## HfPdAgSn intermetallic (F4̄3m)
PBEsol results
energy of formation: -0.4 eV/atom

## PtAu (Pmmn)
MS2 results
energy of formation: 0.1 eV/atom

## AgGaSTe (Cc)
r2SCAN results
energy of formation: -0.5 eV/atom

## Zr3Cu (P4/mmm)
optB86b-vdW results
energy of formation: -0.1 eV/atom